r2SCAN ΔSCF on r2SCAN+rVV10 geometries run on amorphous Si3N4 with 4.3 F and 4.3 NH per nm², Hf atom (bonded to 4 Cl, and to N of the surface) of intact adsorbed HfCl4, coverage 0.86 per nm² (remark: not checked against measurements; one small patch, and a learned potential made the glass; the surface is metastable, as it has a lower form; less sure for a transition metal in a compound) finished: Hf 4f7/2 binding energy shift relative to Hf bonded to 4 Cl in gas-phase HfCl₄ = -1.96 eV, Hf 4f7/2 initial-state shift vs. Hf bound to 4 Cl in HfCl₄(g) = -0.93 eV, Hf 4f7/2 final-state shift (screening part only) vs. Hf bonded to 4 Cl in HfCl₄(g) = -1.03 eV